PBE+D3(BJ) predicts that a sheet of Sn2SSe3 (space group Pm) (2 layers) has an energy of cleavage of 0.36 J/m^2.

LDA gives a sheet of CdSnCl4 (space group C2/m) (1-layer-thick film) an energy of cleavage of 0.16 J/m^2.

rVV10 gives a sheet of GaAsP2Se6 (space group R3) (thickness of 4 layers) an energy of cleavage of 0.34 J/m^2.

vdW-DF predicts that a sheet of VSe2 (vanadium diselenide) (space group P-3m1) (1-layer-thick film) has an energy of cleavage of 0.28 J/m^2.

PBE+D3(BJ) predicts that a sheet of NbSSe (space group P-3m1) (1-layer-thick film) has an energy of cleavage of 0.54 J/m^2.

MACE-MPA-0+D3(BJ) (machine-learned potential) gives a sheet of WSTe (space group P63mc) (thickness of 2 layers) an energy of cleavage of 0.71 J/m^2.

PBE+D3(BJ) gives a sheet of Bi2SSeTe (space group R3m) (3 layers) an energy of cleavage of 0.49 J/m^2.

PBE+D3(BJ) gives a sheet of HfVS4 (space group P2/m) (thickness of 2 layers) an energy of cleavage of 0.52 J/m^2.

LDA predicts that a sheet of TiS2 (space group P63/mmc) (2 layers) has an energy of cleavage of 0.32 J/m^2.

PET-MAD-S 1.6+D3(BJ) (machine-learned potential) gives a sheet of 2H-WSSe (space group P63mc) (1-layer-thick film) an energy of cleavage of 0.47 J/m^2.

PBE+D3(BJ) gives a sheet of Sn3S4Se2 (space group C2/m) (1-layer-thick film) an energy of cleavage of 0.32 J/m^2.

PBE+D3(BJ) gives a sheet of InGa5Te5Se (space group Cm) (thickness of 2 layers) an energy of cleavage of 0.34 J/m^2.

LDA gives a sheet of ZrSn3S8 (space group P2/m) (2 layers) an energy of cleavage of 0.29 J/m^2.

PBE+D3(BJ) predicts that a sheet of PtS2 (platinum disulfide) (space group P-3m1) (thickness of 3 layers) has an energy of cleavage of 0.62 J/m^2.

PBE+D3(BJ) predicts that a sheet of Cu2WP2Cl2 (space group Fmm2) (thickness of 4 layers) has an energy of cleavage of 0.47 J/m^2.

PBE+D3(BJ) gives a sheet of SnSSe (space group P3m1) (2 layers) an energy of cleavage of 0.36 J/m^2.

PET-OMat-S+D3(BJ) (machine-learned potential) predicts that a sheet of AgAlCl4 (silver tetrachloroaluminate) (space group C2/m) (thickness of 3 layers) has an energy of cleavage of 0.23 J/m^2.

rev-vdW-DF2 gives a sheet of SnPt2S6 (space group C2/m) (2 layers) an energy of cleavage of 0.28 J/m^2.

PET-OMAD-S+D3(BJ) (machine-learned potential) gives a sheet of MoSeTe (space group P63mc) (2 layers) an energy of cleavage of 1.05 J/m^2.

PET-MAD-S 1.6+D3(BJ) (machine-learned potential) predicts that a sheet of rhombohedral molybdenum disulfide (thickness of 5 layers) has an energy of cleavage of 0.49 J/m^2.

PBE+D3(BJ) gives a sheet of ordered MoSe0.5Te1.5 (space group Pm) (1-layer-thick film) an energy of cleavage of 0.57 J/m^2.

vdW-DF2 predicts that a sheet of graphite (C) (space group P63/mmc) (2 layers) has an energy of cleavage of 0.43 J/m^2.

rVV10 gives a sheet of CdI2-type iron(II) bromide (space group P-3m1) (thickness of 4 layers) an energy of cleavage of 0.31 J/m^2.

r2SCAN+D3(BJ) gives a sheet of H4SnN2F2 (space group C2/m) (thickness of 2 layers) an energy of cleavage of 0.54 J/m^2.